Simulation summary

Calculations on Ti interstitial migration in CaF2 [Fm-3m, No. 225] (path: the lowest for long-range travel, charge +2) with DFT-r2SCAN (remark: the supercell may bias an open shell's anisotropy; not checked against measurements) yield a minimum eigenvalue of ΔPij = Pij(saddle) − ⟨Pij(ground state)⟩, averaged over orientations, P being the elastic dipole tensor (positive for expansion) of -0.2 eV, a middle eigenvalue of ΔP = P_saddle − ⟨P_ground state⟩, with ⟨ ⟩ the average over orientations (positive for lattice expansion) of 6.3 eV and a highest principal value of the activation elastic dipole tensor (saddle point minus orientation-averaged ground state, positive for expansion) of 13.2 eV.
With RPBE//r2SCAN+rVV10, we obtain for the etch step *Ta + *OH + HCl(g) → *Ta-Cl + H2O(g) (HCl turning OH into H2O) on amorphous Ta2O5 with 4.7 OH per nm² (1.27 nm² cell) (remark: not checked against measurements; a barrierless path may exist; a higher saddle may lie on the way; one patch of a glass that a learned potential made; the saddle covers only a later part of the step; the surface is metastable, as it has a lower form) an activation barrier relative to the initial state of 0.48 eV and an energy of the TS referenced to the separated reactants of 0.09 eV.
With HSE06-D3(BJ)//r2SCAN+rVV10, we obtain for the etch step *InCl2 + HCl(g) → *InCl2-Cl + H (on 1 O) (HCl splitting its H-Cl bond; once the site has reacted with 2 HCl) on bare bixbyite In2O3(111) slab (1.78 nm² supercell) (remark: the reference surface relaxed to a lower form) a theoretical Eg of the thin slab before reaction, surface states included of 2.25 eV, a pre-reaction highest occupied energy level of the slab with respect to vacuum of -7.35 eV, a lowest unoccupied orbital energy of the initial slab on the absolute vacuum scale of -5.09 eV and a theoretical HOMO–LUMO gap of the thin slab at the transition state, including surface states of 1.77 eV.
With RPBE//r2SCAN+rVV10, we obtain for the etch step NF3(g) → F (on 1 Mg) + NF2 (on 3 Mg and 1 O), with the surface's O-Mg and Mg-O parted (NF3 breaking its N-F bond) on clean (100) facet of MgO (1.41 nm² supercell) (remark: not checked against measurements) a forward barrier from the adsorbed state of 1.07 eV, a ΔE‡ measured from the separated reactants of 1.22 eV, a reverse activation energy of 1.37 eV and an overall Ea (max. rise from any state to a later state) of 1.22 eV.
Calculations on an O atom (bonded to 3 In and 1 Ga; 2.92 Å from the defect) at interstitial H (charge -1; as H on metal; nearest metals In at 1.8 Å, Ga at 1.9 Å, Ga at 2.7 Å, Ga at 3.2 Å and In at 3.2 Å) in amorphous In-Ga-Zn oxide (In:Ga:Zn = 2:1:1) with DFT-r2SCAN (remark: not checked against measurements; a learned potential made the glass; the structure isn't a minimum in HSE06; usually not the lowest form at this charge; includes a lasting rearrangement of the glass; without the cell's charged background, about 0.2 eV higher per unit of positive charge; with the core hole its sign may differ) yield an initial-state contribution to the O 1s binding energy shift from the average over O atoms in the defect-free film of 0.87 eV and an initial-state O 1s core-level binding energy shift relative to the same atom in the defect-free structure of -0.22 eV.
Calculations on the As vacancy in the core of the As-core 90° Lomer dislocation in GaAs [F-43m, No. 216] (Burgers vector 1/2⟨110⟩, line along ⟨110⟩, glide plane (001), core structure: 5/7 ring, one defect per 16.0 Å of line) with DFT-r2SCAN (remark: this method missed its lab check in Si; the clean dislocation would itself be charged; includes the potential of a charged line, which depends on the cell; the crystal between the cell's cores is strongly sheared) yield a dislocation binding energy (positive = attractive), EF at 47% of the gap above the VBM, charge -1 at the core and +1 in the bulk of 1.68 eV.
With RPBE//r2SCAN+rVV10, we obtain for the reaction O(surface) + H2S(g) → S(surface) + H2O(g) on initially bare rutile TiO2(110), after replacing 1.7 O per nm² by S (1.15 nm² cell) (remark: not checked against measurements; sensitive to the slab's thickness) a cumulative average reaction energy up to this coverage, starting from zero of 0.89 eV and a mean ΔE_rxn from 0.9 nm⁻² up to this coverage of 0.99 eV.
Calculations on a S substitutional on O complexed with a Ta substitutional on Hf in monoclinic HfO2 (charge -1, spin 1, on the O site with 3 Hf at a mean 2.08 Å, about C1 symmetry, nucleus: Hf with 6 O at 2.04 to 2.34 Å and 1 S at 2.37 Å, 4.41 Å from the atom with the most spin) with DD-PBE0 on HSE06 geometries yield a Voronoi spin population of the atom of 0.025 electrons.
With HISS, we obtain for an O vacancy with added NH near the a-HfO2/a-In2O3 interface (at a depth of 1.3 Å in amorphous In2O3 from interface 1) (remark: one site in one model; shallow levels aren't counted; the passivant doesn't stay bonded at the defect; the defect moves or rebonds away from this site; includes a wider rearrangement of the stack; a more oxidized form may be more stable; its depth differs with its charge) a lowest-formation-energy charge state with the Fermi level at the valence band edge of amorphous In2O3 of 6 e.
With DD-PBE0 on HSE06 geometries, we obtain for C on N's site next to Mg on Al's site in wurtzite AlN [P63mc] (charge 0, spin 1, about Cs symmetry, nucleus: Al with 3 N at 1.86 to 1.90 Å and 1 C at 1.95 Å, 1.95 Å from the atom with the most spin) (remark: the ground state is unsure; the isotropic part lacks core polarization) an isotropic component of the aluminum-27 hyperfine interaction of -23.8 MHz and an axial part b of the aluminum-27 hyperfine interaction (A∥ = A_iso + 2b) of 0.91 MHz.
With LAK on r2SCAN geometries, we obtain for an O atom (bonded to 2 Ga and 1 Zn; 3.14 Å from the defect) at interstitial H (charge +1; as a hydroxyl; nearest metals Zn at 2.5 Å, Ga at 2.5 Å, Ga at 2.5 Å, Ga at 2.6 Å and Zn at 2.8 Å) in amorphous Ga-Zn mixed oxide with a molar Ga-to-Zn ratio of 1:1 (remark: such values missed their lab check; a learned potential made the glass; includes a lasting rearrangement of the glass) a ¹⁷O quadrupole coupling constant (C_Q) of 4.77 MHz.
With HSE06 ΔSCF on r2SCAN+rVV10 geometries, we obtain for a surface N atom (bonded to 2 Si, and to B of the adsorbate; 0.2 Å below the adsorbate-free surface's top heavy atom) beside reacted BF3 (split into BF2 (on N and Si) and F (on Si)) on bare β-Si3N4(0001) (coverage 0.67 per nm²) (remark: its lab check passed, but had no case like this; the surface is metastable, as it has a lower form; other products may be lower) a BE(N 1s) relative to E_vac of the surface prior to adsorption (single-line experimental calibration) of 404.36 eV and an EB(N 1s) − EB(substrate N 1s) of 1.70 eV.
Calculations on a Ga atom (neighbours O at 1.81, 1.82 and 1.82 Å; H at 1.74 Å; nearest metal Ga at 3.03 Å; 1.74 Å from the defect) at an O vacancy holding one H (charge +1; as H on metal; the missing O was bonded to 2 Ga and 1 Zn; nearest metals Ga at 1.9 Å, Ga at 2.0 Å, Zn at 2.6 Å, Zn at 3.0 Å and Zn at 3.4 Å) in amorphous Ga-Zn oxide (Ga:Zn = 1:5) with HSE06 ΔSCF on r2SCAN geometries (remark: not checked against measurements; a learned potential made the glass; without the cell's charged background, about 0.2 eV higher per unit of positive charge) yield a Ga 2p core-level binding energy shift relative to the Ga average in the defect-free film of 0.47 eV.
With DFT-r2SCAN, we obtain for an O atom (bonded to 2 In and 1 Zn; to 2 In and 2 Zn without the defect; 3.21 Å from the defect) at an O vacancy holding two H (charge +2; as one H on metal and a hydroxyl; the missing O was bonded to 2 In and 1 Zn; nearest metals Zn at 1.8 Å, In at 2.2 Å, In at 2.5 Å, In at 3.4 Å and In at 3.4 Å) in amorphous In-Zn mixed oxide with a molar In-to-Zn ratio of 5:1 (remark: such values missed their lab check; a learned potential made the glass) a ¹⁷O quadrupole coupling constant (C_Q) of -2.97 MHz and an electric field gradient asymmetry parameter of 0.71.
With dielectric-dependent range-separated hybrid r2SCAN, we obtain for Hf substitution at Mo paired with a neighbouring H adatom, free-standing 2D 2H-MoSe2 (remark: the same atoms are lower as another defect; such values missed their lab check) an acceptor ionization energy (0/-1) of 0.98 eV, a (0/-1) acceptor level below the conduction band of 1.46 eV and a (0/-1) charge transition level relative to the vacuum level of -5.01 eV.
Calculations on a Ga atom (bonded to 4 O; 3.55 Å from the defect) at an O vacancy (charge 0; the missing O was bonded to 3 Ga; nearest metals Ga at 1.5 Å, In at 2.2 Å, Ga at 2.8 Å, Ga at 2.9 Å and Ga at 3.4 Å) in amorphous In-Ga oxide (In:Ga = 1:2) with LAK on r2SCAN geometries (remark: such values missed their lab check; a learned potential made the glass; the sign means little, as η is near 1) yield a gallium-71 quadrupolar coupling C_Q of -17.5 MHz.
Calculations on an N atom (bonded to 2 C and Sn, and to Ta of the surface; one of 2 alike) of intact adsorbed Sn(NMe2)4 on uncovered, distorted (100) face of TaN in its cubic phase (coverage = 0.65/nm2) with PBEsol ΔSCF on r2SCAN+rVV10 geometries (remark: its lab check passed, but had no case like this; the thin slab distorts; the surface is metastable, as it has a lower form; the slab is probably too thin, so it may be 0.4 eV off; at best metastable, as a reacted form is lower) yield a binding energy of the N 1s photoemission line (zero at the Fermi level, calibrated using one measured line) of 399.55 eV and an EB(N 1s) − EB(substrate N 1s) of 0.91 eV.
Calculations on a freestanding (101) thin film (t = 1.86 nm) of Ru2Al3 [I4/mmm, No. 139] (31 atomic layers, symmetric Al termination, as-cut d12 = 0.58 Å to the subsurface Al layer, T = 300 K, I ∥ [010]) with PBEsol + non-self-consistent spin-orbit coupling on rescaled r2SCAN geometries (remark: not checked against measurements) yield a ballistic conductance per unit width G/W of 12.5 G₀/nm, a ballistic conductance normalised to cross-sectional area of 0.520 ×10¹⁵ S/m², a ballistic conductance per unit area relative to bulk of 1.06 and a conductivity relative to bulk at the same constant relaxation time of 0.716.
Calculations on an N-Si2 dangling bond near the polar GaN/Si3N4 interfaces (a-Si3N4/GaN(0001) Ga-face, interface 1, 5.3 Å into the a-Si3N4) with DFT-r2SCAN (remark: one site in one model; the same calculation in HSE06 missed its lab check) yield a +1/0 trap level above the GaN valence band edge of 1.00 eV and a 0/-1 trap level above the GaN valence band edge of 1.46 eV.
With HISS, we obtain for a Si vacancy near the interface of SiO2 on 4H-SiC(11-20) (0.7 Å into the 4H-SiC from interface 2, at a site bonded to 3 C + 1 O) (remark: one site in one model; the defect moves or rebonds away from this site; includes a wider rearrangement of the stack; its rebonding leaves an atom further out short of a bond; not converged with the cell's size; a broken-symmetry spin state; the same calculation in HSE06 missed its lab check) an effective U for charge state +1 of 1.77 eV.
Calculations on the ligand-exchange reaction SiH3N(CH3)2(g) + Ga(CH3)3(g) → SiH2(CH3)(N(CH3)2)(g) + GaH(CH3)2(g) with ωB97X-D3(BJ) yield a S(TS) − S(separated reactants) at 298 K and 1 bar on the singlet spin surface of -198.0 J/(mol K) and a ΔZPVE from the separated reactants to the singlet TS of 13.4 kJ/mol.
With DFT-r2SCAN, we obtain for a V_N–F complex near the Al2O3/GaN(0001) interface (0.9 Å into the GaN from its (000-1) nitrogen-face interface with Al2O3 (interface 2)) (remark: one site in one model; a metastable level in HSE06; the same calculation in HSE06 missed its lab check) a +1/0 trap level above the GaN valence band edge of 1.66 eV.
Calculations on a Hf substitutional on Al in Ta2AlC [P6_3/mmc, No. 194] with DFT-r2SCAN yield a Hf site moment, m(Hf) of 0 Bohr magnetons, a relaxation volume ΔV_rel of 7.5 Å3, a nearest Hf–Ta separation of 2.91 angstrom and a nearest Hf–Al separation of 3.05 angstrom.
Calculations on Hf on Y's site next to a vacancy of Y in cubic Y2O3 [Ia-3] (charge -1, spin 1/2, on the Y site with 6 O at a mean 2.28 Å and the Y site with 6 O at a mean 2.28 Å, about C1 symmetry, nucleus: O with 4 Y at 2.27 to 2.37 Å, 2.76 Å from the atom with the most spin) with DFT-HSE06 (remark: this charge is never the stable one) yield a net p-electron spin within the atom's projector augmented-wave sphere of 0.038 electrons.
With r2SCAN+rVV10, we obtain for the removal of one surface atom as GeBr4(g) on Ge(111) with top-site H termination (one H per top Ge atom) and 7.2 Br per nm² substituted for H (surface unit cell of 1.25 nm²) (remark: not checked against measurements; an upper bound) a removal energy at the easiest site found, with any ligands taken from the surface of 5.37 eV.
Calculations on adsorbed CH3 on RhAl(110) (mixed Al/Rh termination, PF3 precoverage 3.0 nm⁻²) (1.01 nm² surface supercell) with optB88-vdW//rev-vdW-DF2 (remark: the same calculation in rev-vdW-DF2 missed its lab check on clean surfaces) yield an Ead (negative = bound) of -1.89 eV and a weakening of adsorption relative to the clean surface (positive if weaker) of -0.06 eV.
With PBEsol on r2SCAN+rVV10 geometries, we obtain for a rocksalt MgO/BeO (001) superlattice (2 and 1 cation planes in turn, stress-free, space group Cm, pseudocubic axes a ≤ b) (remark: this method missed its lab check; the rock-salt cell is probably only metastable; functionals give different forms of the rock-salt cell) an electronic dielectric constant along a of 3.15, an ε^∞_bb of 3.15 and a clamped-ion dielectric constant in the c direction of 3.19.
Calculations on an In atom (bonded to 6 O at 2.11 to 2.39 Å) in amorphous indium gallium zinc oxide with an atomic ratio of In:Ga:Zn = 3:2:1 (undefected host, quenched structure no. 8) with DFT-r2SCAN (remark: such values missed their lab check, which had only other elements; a learned potential made the glass) yield a ¹¹⁵In nuclear quadrupole coupling constant (C_Q) of 245 MHz and an electric field gradient asymmetry parameter of 0.67.
With PBEsol on HSE06 geometries, we obtain for an O vacancy (charge 0; 5.8 Å into the amorphous SiO2 from the interface; nearest its centre are Si at 1.2 Å, Si at 1.3 Å and O at 2.1 Å) in a stack of o-Hf0.5Zr0.5O2(100) on a-SiO2 (remark: atoms' shifts narrowly missed their lab check; one small model of the interface; the alloy is an ordered stand-in) a defect-induced O 1s core-level binding energy shift (initial-state approximation, mean of 2 atoms at 2.6 Å from the defect centre) of -0.08 eV, a Si 2p ΔBE due to the defect (initial state, single atom, r = 3.0 Å from the defect centre) of 0.00 eV, an O 1s ΔBE due to the defect (initial state, single atom, r = 3.0 Å from the defect centre) of 0.03 eV, an O 1s ΔBE due to the defect (initial state, single atom, r = 3.6 Å from the defect centre) of -0.04 eV, a Si 2p ΔBE due to the defect (initial state, single atom, r = 3.7 Å from the defect centre) of 0.11 eV and a defect-induced Si 2p core-level binding energy shift (initial-state approximation, single atom at 3.8 Å from the defect centre, 3rd highest in value of 3 groups there) of -0.10 eV.
With HSE06 (partly with r2SCAN force constants) + T-matrix, we obtain for a H substitutional on P in 3C-GaP (relaxed off-site H configuration, +2 charge state) (remark: not checked against measurements; the defect's scattering is probably a little low; a charged defect's resonance can depend on the cell's size; rough, as an atom is too loosely held to be harmonic) a lowest phonon scattering resonance frequency (sharp or broad) from phase-shift analysis of 2.6 THz.
With PBEsol ΔSCF on HSE06+D3(BJ) geometries, we obtain for a W atom (bonded to 5 Se at 2.50 to 2.52 Å; 2.6 Å from the defect's centre; 3.1 Å into the monolayer WSe2 from the other interface) at a Se vacancy (charge -1; spin moment 1 μB; 1.6 Å into the monolayer WSe2 from the interface) in a stack of non-crystalline HfO2 on top of a single WSe2 monolayer (remark: atoms' shifts narrowly missed their lab check; one small model of the interface; the mean of any spin-split line) a W 4f CLS vs. the same atom with the defect absent of -0.65 eV.
With ωB97M-V//r2SCAN+rVV10, we obtain for HNMe2 adsorbed on α-quartz SiO2(10-10) with 7.6 vicinal silanols per nm² (molecular adsorption, coverage 0.76 nm⁻²) (remark: the same calculation in r2SCAN+rVV10 missed its lab check; at best metastable, as a reacted form is lower in r2SCAN+rVV10) an energy of adsorption, negative when adsorption is favorable of -0.75 eV.